Computed values

When Te on P's site next to a vacancy of P in zinc-blende GaP (F-43m) (charge 0, atom: P with 4 Ga at 2.34 to 2.36 Å, 3.9 Å from the defect) is calculated with r²SCAN, the QTAIM atomic charge of P in the ground state is -0.80 e and the defect-induced change in the Bader charge on phosphorus is 0.00 e.

When a P atom (in C4H11O3P; bonded to 3 O and C) of reacted BuPO3H2 (bonded to the surface, from which Cl came loose) on Si(100)-(2×1), with one Cl on each dimer atom (coverage 0.42 per nm²) is calculated with r²SCAN on r²SCAN+rVV10 geometries (remark: other products may be lower), the Q_Bader of P (ground state) is 3.48 e, the q_Bader(P) with the core hole (hole charge included) is 2.73 e and the adsorbate's uptake of Bader electrons in response to core ionisation (overstates the charge transfer) is 0.20.